alpha-Al2O3, Hg(Al) center, total magnetic moment 1 μB for q = +2 and 2 μB for q = +1; DD-r2SCAN + one-dimensional multiphonon theory with HSE06 coupling (remark: other routes probably dominate; depends on where the coupling is taken; such values missed their lab check badly, and real capture can be far faster); direct NMP hole capture cross section, 300 K, charge state +1 9.6e-21 cm²
BP in F-43m, pure shear stress on the (111) plane in the [11-2] direction; DFT-r2SCAN (remark: on a k-mesh that may miss the band edges); calculated band gap at 38.5% shear strain 0.00 eV; calculated band gap at 42% shear strain 0.00 eV; calculated band gap at 45.5% shear strain 0.00 eV; calculated band gap at 46.4% shear strain 0.00 eV; calculated band gap at 47.2% shear strain 0.00 eV